1. La2ZnNiO6 [R-3]: DFT (r2SCAN) volume 11.5 Å³/atom